compound  system  method  remark  result
gas-phase dissociative ionization e⁻ + Se(iPr)Cl → SeCl⁺ + iPr + 2 e⁻  -  B2GP-PLYP-D3(BJ)//ωB97X-D3(BJ)  not checked against measurements  thermochemical threshold energy at 0 K 11.80 eV
gaseous GaMe(AsH3)  name: (arsine)(methyl)gallium  B2GP-PLYP-D3(BJ)//ωB97X-D3(BJ)  not checked against measurements  vertical ionization energy 7.40 eV; adiabatic ionization energy 6.97 eV